Calculated properties

DFT-LDA predicts that a C-on-N substitution in willemite-II silicon nitride (6.25% C substitution) has a net spin moment of the cell of 1 μB and a largest spin moment on one atom of 0.357 μB.